Simulation summary

(1 3 0)-oriented orthorhombic zirconium trisulphide surface (space group No. 63), terminated by S over S (out of ZrS), Zr (out of ZrS), S and S by r²SCAN+rVV10 → outward shift δz of outer S atoms with respect to mid-slab -0.10 Å
(1 0 0)-oriented monoclinic copper difluoride surface, terminated by F over Cu by r²SCAN → outward shift δz of outer F atoms with respect to mid-slab -0.04 Å
Zn3Al5 (space group P4/mmm), (100) surface, ending in half a plane of Zn2Al2 over ZnAl3 by r²SCAN → outward shift δz of outer Zn atoms with respect to mid-slab -0.30 Å, outward shift δz of outer Al atoms with respect to mid-slab -0.03 Å
(4 0 1̄)-oriented monoclinic SrCu₂Sn₂ surface (space group No. 12), terminated by Cu over SrSn₂ by r²SCAN → outward shift δz of outer Cu atoms with respect to mid-slab -0.30 Å